Task: estimate the r2SCAN+rVV10 result for perovskite BaZrO3 with 2 Y for Ba and 1 Ba vacancy in 8 formula units (lowest arrangement found, stress-free, space group Pmm2) (remark: not checked against measurements).
Answer: mean distance between yttrium and its coordinating neighbours 2.408 angstrom, length of the shortest bond to any yttrium atom 2.296 angstrom, effective number of neighbours coordinating yttrium 6.7, maximum Y displacement from the ideal position 0.71 angstrom, mean distance between barium and its coordinating neighbours 2.841 angstrom and length of the shortest bond to any barium atom 2.627 angstrom